DFT results

r²SCAN+rVV10 gives a 2D slab of hafnium tin selenide Hf$_{3}$SnSe$_{8}$ (P2/m) (2L) an electron affinity (EA) of 5.82 eV.